r2SCANh predicts that Cu4TiTe4 (space group I-42m) has an average volume per atom of 23.9 A^3/atom.
r2SCAN+rVV10 gives BiVWO₇ (space group P2₁, No. 4) an average volume per atom of 12.3 A^3/atom.
r²SCAN predicts that Sr₂ZnGe (space group P2₁/m, No. 11) has an average volume per atom of 29.8 A^3/atom.
r²SCAN gives Mg₂Pd₇CdB₂ (space group Cmmm, No. 65) an average volume per atom of 14.7 A^3/atom.